{"compound": "solid Ta(C8H5F3NO)(OiPr)4 (C8H5F3NO has SMILES [O-]C(=Cc1ccccn1)C(F)(F)F)", "system": "molecular solid, P21/c, 4 f.u. per primitive cell, assumed isostructural with the niobium analogue", "method": "rev-vdW-DF2", "remark": "this method missed its lab check on differences between like compounds; this functional's sublimation energies depend on the pseudopotentials", "static sublimation energy (no vibrations) [kJ/mol]": 141.9, "sublimation enthalpy at 298 K (estimated as the static energy minus 2RT) [kJ/mol]": 137.0, "energy to separate the crystal into unrelaxed molecules [kJ/mol]": 150.8, "energy change of a free molecule on relaxing from its shape in the crystal [kJ/mol]": -8.8}
{"compound": "solid Nb(C8H5F3NO)(OiPr)4 (C8H5F3NO has SMILES [O-]C(=Cc1ccccn1)C(F)(F)F)", "system": "4 formula units per primitive cell of the P21/c molecular crystal", "method": "PBE0-D4//rev-vdW-DF2", "remark": "the same calculation in rev-vdW-DF2 missed its lab check on differences between like compounds", "static sublimation energy (no vibrations) [kJ/mol]": 118.0, "sublimation enthalpy at 298 K (estimated as the static energy minus 2RT) [kJ/mol]": 113.0, "D4 dispersion part of the static sublimation energy [kJ/mol]": 130.0}